DFT results

[ωB97X-D3(BJ)] gas-phase conversion of ReCl₅ to Re(SiH₃)Cl₄ via silylation by Si₂H₆ with release of SiH₃Cl: length of the newly formed Re–Si bond in the first product = 2.48 Å, Mayer bond order of the new Re-Si bond in the first product = 0.94, Hirshfeld atomic charge of rhenium in product 1 = 0.35 e, r(Si–Cl) for the bond formed in the second product = 2.05 Å, Mayer bond order of the new Si-Cl bond in the second product = 1.13, charge on the silicon centre in the second product by Hirshfeld partitioning = 0.34 e